Calculated properties

MnNi6Ga [P-6m2, #187] by PET-OMat-S (machine-learned potential) → B0 164 GPa
Sc4ZrCd5 [P4/mmm, #123] by DFT-PBEsol → B0 81 GPa
Y2MnRu2 [Immm] by MACE-MPA-0 (machine-learned potential) → B0 99 GPa
TiPdAu6 [C2/m] by EAM (force field) → B0 157 GPa
TaCuGa2 [P4/mmm] by PET-OMat-S (machine-learned potential) → B0 135 GPa
Sn2Ge5Se3Te4 [Cm, #8] by SevenNet-l3i5 (machine-learned potential) → B0 31 GPa
cadmium germanium nitride [I-42d, #122] by DFT-r2SCAN → B0 163 GPa
CdPbP2 [P-4m2] by DFT-PBEsol → B0 57 GPa
Mg3NiO4 [Cmmm, #65] by DFT-r2SCAN → B0 178 GPa
Pb2Sn2SSe3 [P4mm, #99] by PET-OMAD-S (machine-learned potential) → B0 47 GPa
HfV2SiC4 [P3m1] by PET-OMAD-S (machine-learned potential) → B0 180 GPa
Rh2Ga2Sn [P-3m1] by DFT-r2SCAN → B0 142 GPa
SrMg2Te3 [P-3m1] by DFT-PBEsol → B0 45 GPa
MgZrPt [P-62m] by DFT-r2SCAN → B0 129 GPa
Na6O2ClBr [Cmmm, #65] by DFT-PBEsol → B0 35 GPa
iridium diselenide [Pa-3, #205] by DFT-HSE06 → B0 156 GPa